First-principles data

compound & space group & case & functional & remark & result \\
\hline
GaN(0001) with a mixed termination of 75% Ga–OH and 25% Ga–H$_2$O & - & etch step *Ga + *OH + HF(g) + H2O(g) → *Ga-F + H2O(g) + H2O(g) (HF turning OH into H2O, with H2O as the proton's relay), 1.05 nm² cell & r2SCAN+rVV10 & the polar slab has an unscreened field; the surface is metastable, as it has a lower form & Ga-F distance in the product between the atoms that were meant to bond 3.39 Å \\
removal of SiH$_3$ from gaseous Ge(SiH$_3$)$_2$ to leave Ge(SiH$_3$) & - & - & ωB97M-V//ωB97X-D3(BJ) & not checked against measurements & bond strength (BDE, 0 K) 2.50 eV \\
6-atom rhodium nucleus on clean θ-TaN(0001) (Ta-terminated) & - & unreacted with the surface & r2SCAN+rVV10 & this method missed its lab check; a larger cell may hold a lower, longer shape; the program warned about an electronic state; the slab's magnetism may be an artefact & energy of the heaped or upright form less the flat-lying form 4.07 eV \\
clean Ru(0001) surface & - & reaction Hf(OtBu)4 → C16H35HfO4* + H* (by C-H scission; Hf(OtBu)4 = tetrakis(tert-butoxo)hafnium) at a full inhibitor layer of acetic acid (bound by AcOH → C2H3O2* + ½ H2; 7.6 per nm²), less one molecule per cell,, 1.57 nm² cell, gas at 10 Pa & transition-state theory on r2SCAN+rVV10 & not checked against measurements; with estimated vibrations & E$_a$(from adsorbed state, 250 °C) in the Arrhenius rate law 1.62 eV; log₁₀ of the Arrhenius prefactor for the surface reaction starting from the adsorbed state, in s⁻¹, at 250 °C 11.4; log k (base 10, k in s⁻¹) for the surface reaction from the adsorbed state at 250 °C -4.3; decadic logarithm of the reverse reaction rate constant, k in s⁻¹, at 250 °C 7.9; log10 of the reactive sticking probability at 250 °C -18.9 \\
HfCp2Me2 adsorbed on amorphous Al2O3 with 7.2 OH per nm² & - & coverage 0.90 per nm², intact & HSE06-D3//r2SCAN+rVV10 & not checked against measurements; one small patch, and a learned potential made the glass; the surface is metastable, as it has a lower form & E$_{ads}$ (negative for stable adsorption) -1.17 eV \\
hydroxylated (101) face of α-cristobalite SiO$_2$ with 4.9 OH nm⁻² present as single silanols & - & band of the antisymmetric N-C stretch of CH3 bonded to N (mixed with the rock of CH3 bonded to N; skeletal bend at HfH bonded to five C, N and O; one mode per cell) at the reacting site after the step O-Hf(C5H5)(NMe2)2* → O-HfH(C5H5)(NMe2)* + MeN=CH2 (earlier: HfCp(NMe2)3 binds at O-H and loses NMe2 as HNMe2), 1.6 nm² cell & DFT (PBEsol) & such values missed their lab check in r2SCAN+rVV10; the product may have lower forms & harmonic frequency 1171 cm⁻¹ \\
the aqueous cleavage of the Si-C bond of Si(OH)3-CH2Cl (a cluster model of a low-k film, as made or after a plasma) by OH⁻ & - & 3 further explicit waters, etchant at 1 mol/L, associative path & ωB97M-V/SMD//B3LYP-D4 & this method missed its lab check & E$_{el}$(reactant complex) − E$_{el}$(separated reactants) -86.7 kJ/mol; relative electronic energy of TS1 (Si–O formation and H transfer, separated reactants set to zero) -35.9 kJ/mol; electronic energy of INT (adduct) relative to infinitely separated reactants -72.0 kJ/mol; ΔE(TS2, Si–C cleavage + H transfer) vs. separated reactants 4.3 kJ/mol; product complex (PC) electronic energy relative to infinitely separated reactants -173.0 kJ/mol \\
body-centred cubic W(110) / S / body-centred cubic W(110) stack with S at 12.3 × 10¹⁴ cm⁻² & - & listed from the bottom up, close-packed rows parallel & LAK + Landauer transport & the same calculation in r2SCAN missed its lab check on sharp joins of pure metals; an idealized interface & AR 39.7 fΩ m²; mean electron reflection probability 96.5 %; specific Landauer conductance (per unit area) 0.02433 ×10¹⁵ S/m² \\
3C-SiC & - & Fe-for-C substitution, neutral, Fe relaxed off the site, like an interstitial beside a vacancy & HSE06 (partly with r2SCAN force constants) + T-matrix and Boltzmann transport & the same calculation in r2SCAN missed its lab check; may not be converged in the phonon mesh; from a small supercell, whose images affect the defect strongly & defect density threshold for 10% suppression of κ$_{ph}$ at T = 300 K 2.2e+18 cm⁻³; defect density threshold for 50% suppression of κ$_{ph}$ at T = 300 K 3.7e+19 cm⁻³ \\
near-interface Si vacancy in HfO$_2$/Si(001) & - & 0.3 Å into the Si from interface 1, the upper (001) face of Si against HfO2, at a site bonded to 2 O + 2 Si, Fermi level at the VBM of Si, against Si & hybrid DFT (HSE06) & one site in one model; includes a wider rearrangement of the stack; not checked against measurements & formation energy for a defect charge of 0 2.74 eV \\
P6₃mc phase of GaN with 2.08% of its nitrogen atoms replaced by silicon (9.2×10²⁰ cm⁻³) & - & periodic array of neutral dopants, at the undoped r2SCAN lattice, no spin-orbit coupling & DFT (r2SCAN) & not checked against measurements & supercell magnetic moment per dopant atom 1 μB; μ(Si) 0.18 μB; moment carried by the atoms neighbouring silicon 0.15 μB \\
amorphous Ta$_2$O$_5$ with 4.7 OH per 100 Å² of surface & - & reaction O-[C3H9Si]* + MoCl5 → O-MoCl4* + [C3H9Si]Cl at a full inhibitor layer of (dimethylamino)trimethylsilane (bound by SiMe3(NMe2) + H* → SiC3H9* + C2H7N; 3.9 per nm²), less one molecule per cell,, 1.27 nm² cell, gas at 10 Pa & transition-state theory on r2SCAN+rVV10 & not checked against measurements; one patch of a glass that a learned potential made; the slab has a lower form; with estimated vibrations & log₁₀ of the Arrhenius prefactor for the surface reaction starting from the adsorbed state, in s⁻¹, at 400 °C 12.8; log k (base 10, k in s⁻¹) for the surface reaction from the adsorbed state at 400 °C -6.6 \\
the gas-phase dissociation SiMe2(NEtMe)⁻ → SiMe2⁻ + NEtMe & - & - & ωB97M-V//ωB97X-D3(BJ) & not checked against measurements & fragmentation energy at 0 K 3.34 eV \\
CHCCHCO adsorbed on Si-terminated CoSi2(111) & - & - & detailed balance with unit sticking on r2SCAN+rVV10//rev-vdW-DF2 & the same calculation in rev-vdW-DF2 missed its lab check on binding energies & log10 of the desorption rate constant in s⁻¹ at 200 °C -17.0; log10 of the desorption rate constant in s⁻¹ at 300 °C -10.4; log10 of the desorption rate constant in s⁻¹ at 400 °C -5.9 \\
two-atom system of uncharged Sb and Bi in free space & - & lowest electronic state found, relative to the separate atoms & scalar-relativistic ωB97M-V & not checked against measurements & energy relative to the separated atoms at R = 0.9 Å 593.7 eV; energy relative to the separated atoms at R = 1 Å 376.8 eV; energy relative to the separated atoms at R = 1.1 Å 241.0 eV \\
monoclinic Ga$_2$O$_3$ & - & N-for-O substitution, charge -1, on the O site with 4 Ga at 1.87 to 2.07 Å, atom: Ga with 1 N at 1.85 Å and 3 O at 1.87 Å, 1.8 Å from the defect & PBEsol ΔSCF on r2SCAN geometries & such values missed their lab check, which had only other elements & Ga 2p core-level shift relative to the same site in the perfect crystal -0.84 eV; Ga 2p core-level binding energy shift relative to the average over Ga sites in the perfect crystal -0.77 eV \\
Zn in place of one Al atom 5.8 Å below the Al-terminated RuAl(100) surface & - & - & rev-vdW-DF2 & - & Zn height above the topmost atoms of the clean surface -5.79 Å; displacement Δr of Zn from its nominal lattice site 0.00 Å; Zn–Ru NN distance 2.59 Å; Zn–Al NN distance 2.98 Å; q$_{Bader}$(Zn) 0.26 e; greatest distance moved by a host atom 0.01 Å \\
polar orthorhombic (Pca21) HfO2 with In on 6.25% of the cation sites and compensating vacancies on 1.56% of the O sites & - & stress-free, one quasi-random Hf30In2O63 cell, uniform polarization reversal with the polar and spacer layers swapping roles & HSE06 on r2SCAN+rVV10 geometries & not checked against measurements; may be too low, as this method's own top may lie elsewhere; another path to the same state is lower & ferroelectric switching energy barrier 50.7 meV per formula unit \\
the gas-phase reaction ZnCl(OtBu) → ZnCl(OH) + Me2C=CH2 & - & - & CCSD(T)//PBE0-D3(BJ) & not checked against measurements & one-step enthalpy of the transition state relative to the reactants at 298 K 249.9 kJ/mol \\
aqueous WO$_2$(OH)-OWO$_2$OH + HF + H$_3$O⁺ reaction (W–O cleavage, WO$_3$ cluster model) & - & 3 further explicit waters, etchant at 1 mol/L, its parts already together, a path on which the metal first binds the new group & PBE0-D3(BJ)/SMD//B3LYP-D4 & this method missed its lab check; includes the metal's uptake of water; the metal may hold too few waters; forms with a further bridge, which can be much lower, were left out & ΔG(separated reactants → product complex) at 25 °C -6.3 kJ/mol \\
the gas-phase reaction Al(CH3CH2CH2CH2)(CH3)2 → Al(C2H5)(CH3)2 + C2H4 & - & - & CCSD(T)//PBE0-D3(BJ) & not checked against measurements & reaction enthalpy Δ$_r$H at T = 298 K 100.7 kJ/mol \\
TaC & Fm-3m & Si on C's site & PBEsol on r2SCAN geometries & not checked against measurements & solution energy of Si relative to bulk Si and diamond 3.81 eV \\
cleavage of the Ge–Si bond by aqueous OH⁻ in the GeH(GeH$_3$)$_2$-SiH$_3$ cluster model of SiGe & - & 3 further explicit waters, etchant at 1 mol/L, direct path with no adduct & PBE0-D3(BJ)/SMD//B3LYP-D4 & this method missed its lab check & relative Gibbs energy of the pre-reactive complex (25 °C, separated reactants as zero) 31.6 kJ/mol; relative Gibbs energy ΔG of the intermediate (bond cleaved, incoming group bound to the central atom, 25 °C, separated reactants as zero) 114.9 kJ/mol; Gibbs free energy change from the isolated reactants to the second transition state (hydrogen transfer) at 25 °C 122.5 kJ/mol; ΔG(separated reactants → product complex) at 25 °C 41.8 kJ/mol \\
O-covered Mo(110) (0.50 ML, threefold sites, 2×1) & - & B atom (in BCl2; bonded to 2 Cl, and to O of the surface) of reacted BCl3 (split into BCl2 (on Mo and O) and Cl (on Mo)), coverage 0.89 per nm² & RPBE ΔSCF on r2SCAN+rVV10 geometries & not checked against measurements; other products may be lower & boron 1s core-electron binding energy shift (ΔCEBE) from B bonded to 3 Cl in gaseous BCl$_3$, after addition of the work function of the surface without adsorbate -3.03 eV \\